First-principles data

r2SCAN+D3(BJ) gives YScAlN3 (P3m1) a wavenumber of the lowest-lying optical phonon at the Brillouin zone centre (negative if imaginary) of 149.4 cm⁻¹, a mean high-frequency relative permittivity of 8.084 and a mean long-wavelength refractive index of 2.843.